DFT results

tetragonal ordered Ga0.5Al0.5N(110) (P4/mmm), 12.4 Å film by PBE+D3(BJ) (remark: doubtful: it includes the strain energy of another functional's geometry) → surface energy per unit area 1.66 J/m^2
orthorhombic ordered Ta0.5Nb0.5N(010) (Imm2), 4.3 Å film by GGA-PBE → surface energy per unit area 3.35 J/m^2
trigonal ordered Ga0.5Al0.5BN2(11-20) (P3m1), 5.8 Å film by GGA-PBE → surface energy per unit area 0.23 J/m^2
orthorhombic Al3P2As(100) (Pmn21), 9.9 Å film by LDA → surface energy per unit area 1.04 J/m^2
L12 CuNi3(111), 6.0 Å film by GGA-PBEsol → surface energy per unit area 2.15 J/m^2
monoclinic InGa2P2As(010) (Cm), 8.0 Å film by LDA (remark: doubtful: it includes the strain energy of another functional's geometry) → surface energy per unit area 0.82 J/m^2
hexagonal TiGe(0001) (P63/mmc), 15.2 Å film by GGA-PBEsol (remark: doubtful: it includes the strain energy of another functional's geometry) → surface energy per unit area 1.40 J/m^2
hexagonal BiPd(11-20) (P63/mmc), 13.0 Å film by GGA-PBE → surface energy per unit area 0.66 J/m^2
orthorhombic sodium bismuth disulfide(100) (Fdd2), 6.1 Å film by revPBE+D3(BJ) (remark: doubtful: it includes the strain energy of another functional's geometry) → surface energy per unit area 0.89 J/m^2
monoclinic sodium metaantimonite(001) (C2/c), 8.7 Å film by MACE-MPA-0 (machine-learned potential) → surface energy per unit area 0.37 J/m^2
rock-salt stannous selenide(110) (Fm-3m), 8.4 Å film by rev-vdW-DF2 → surface energy per unit area 0.39 J/m^2
tetragonal Li4PH(001) (I41/a), 12.1 Å film by r²SCAN → surface energy per unit area 0.73 J/m^2
Zr (Fm-3m), (001) surface, 6.7 Å film by WC (remark: doubtful: it includes the strain energy of another functional's geometry) → surface energy per unit area 1.56 J/m^2; vs experiment: Zr (α (hcp), P63/mmc): mean surface energy = 1.9 J/m²
alpha-thorium disilicide(110), 7.2 Å film by GGA-PBEsol → surface energy per unit area 1.15 J/m^2
wurtzite indium monoantimonide(10-10) (P63mc), 16.2 Å film by WC (remark: doubtful: it includes the strain energy of another functional's geometry) → surface energy per unit area 0.37 J/m^2
NaNO2 (Imm2), (110) surface, 15.2 Å film by GGA-PBEsol (remark: doubtful: it includes the strain energy of another functional's geometry) → surface energy per unit area 0.11 J/m^2
trigonal ZnFeTe2(11-20) (P-3m1), 4.2 Å film by PET-OMat-S (machine-learned potential) → surface energy per unit area -0.01 J/m^2
trigonal ordered In0.5Ga0.5P(11-20) (P3m1), 4.0 Å film by GGA-PBEsol → surface energy per unit area 0.55 J/m^2
C2Si (P3m1), (11-20) surface, 8.8 Å film by non-SCC DFTB (tight binding) → surface energy per unit area 2.05 J/m^2
orthorhombic ordered PbS0.5Se0.5(100) (Pmn21), 8.6 Å film by LDA (remark: doubtful: it includes the strain energy of another functional's geometry) → surface energy per unit area 0.42 J/m^2
trigonal CuGaSSe(11-20) (P3m1), 7.7 Å film by PET-MAD-S 1.6 (machine-learned potential) → surface energy per unit area 0.19 J/m^2
rhombohedral ordered In0.5Al0.5N(11-20) (R3m), 8.3 Å film by LAK (remark: doubtful: it includes the strain energy of another functional's geometry) → surface energy per unit area 1.50 J/m^2
rhombohedral LaAlH6(11-20) (R-3m), 12.9 Å film by GGA-PBE (remark: doubtful: it includes the strain energy of another functional's geometry) → surface energy per unit area 0.42 J/m^2
L11 PtCo(11-20), 8.1 Å film by MACE-MPA-0 (machine-learned potential) → surface energy per unit area 2.07 J/m^2
wurtzite cadmium(II) selenide(10-10) (P63mc), 7.6 Å film by GGA-PBE → surface energy per unit area 0.23 J/m^2
monoclinic ordered YSc0.5In0.5N2(010) (C2/m), 5.0 Å film by GGA-PBEsol → surface energy per unit area 2.43 J/m^2
tetragonal NaAlSi(100) (P4/nmm), 8.2 Å film by GGA-PBEsol → surface energy per unit area 0.70 J/m^2
CoAgAs4 (P21/c), (010) surface, 6.0 Å film by GGA-PBE → surface energy per unit area 0.45 J/m^2
monoclinic CoNiGeSi(100) (P21), 9.0 Å film by GGA-PBE → surface energy per unit area 0.87 J/m^2
rhombohedral ordered W0.25Mo0.75(0001) (R-3m), 3.7 Å film by GGA-PBEsol (remark: doubtful: it includes the strain energy of another functional's geometry) → surface energy per unit area 3.44 J/m^2
monoclinic PtNiGeSi(100) (P21), 9.7 Å film by GGA-PBE → surface energy per unit area 0.61 J/m^2
rhombohedral ordered Ge0.5Sn0.5S0.5Te0.5(11-20) (R3m), 8.3 Å film by SCAN (remark: doubtful: it includes the strain energy of another functional's geometry) → surface energy per unit area 0.23 J/m^2